Computed values

HfTi2TaO8 (Pm, no. 6)
functional: GGA-PBEsol
D(E) averaged from about 0.4 eV below to about 0.4 eV above EF: 0.422 states/eV per atom
electron spin polarization in an energy window around EF: 38.18 %
largest atomic spin magnetic moment: 0.278 μB

Ti2MoCN2 (P-3m1, no. 164), uniaxial strain ∥ [1-100]: +2.4%
functional: WC
D(E) averaged from about 0.4 eV below to about 0.4 eV above EF: 0.414 states/eV per atom

NbW3S8 (P-6m2, no. 187), biaxial ε∥ = +1.2%, (0001) plane
functional: revPBE
remark: doubtful: the average over energy may be far from the value at the Fermi level itself, and can even change the other way
D(E) averaged from about 0.4 eV below to about 0.4 eV above EF: 0.188 states/eV per atom

TiV3O8 (P2/m, no. 10)
functional: GGA-PBEsol
D(E) averaged from about 0.4 eV below to about 0.4 eV above EF: 0.473 states/eV per atom
electron spin polarization in an energy window around EF: 78.84 %
largest atomic spin magnetic moment: 1.113 μB

Sn4C9Si3 (P3m1, no. 156), biaxial ε∥ = +1.6%, (0001) plane
functional: r2SCAN+SOC
D(E) averaged from about 0.4 eV below to about 0.4 eV above EF: 0.146 states/eV per atom

Ti3TaSi8 (C222)
functional: r²SCAN
D(E) averaged from about 0.4 eV below to about 0.4 eV above EF: 0.257 states/eV per atom

Ru5Si3 (Pbam)
functional: TPSS
remark: doubtful: the average over energy may be far from the value at the Fermi level itself, and can even change the other way
D(E) averaged from about 0.4 eV below to about 0.4 eV above EF: 0.700 states/eV per atom

Ge2SbGaTe5 (P3m1, no. 156), ordering with P3m1 symmetry, 30% of pairs unlike
functional: rVV10
D(E) averaged from about 0.4 eV below to about 0.4 eV above EF: 0.389 states/eV per atom
energy relative to the P3m1 ordering with 20% unlike pairs: -3.203 meV/atom